Calculated properties

Calculations on a Ga atom (bonded to 6 O; 3.98 Å from the defect) at an O vacancy (charge +2; the missing O was bonded to 3 In and 1 Ga; nearest metals In at 2.1 Å, Ga at 2.3 Å, In at 2.5 Å, In at 3.0 Å and Ga at 3.3 Å) in amorphous InGaZnO4 with LAK on r2SCAN geometries (remark: such values missed their lab check; a learned potential made the glass; includes a lasting rearrangement of the glass) yield a quadrupole coupling C_Q of ⁷¹Ga of 15.0 MHz.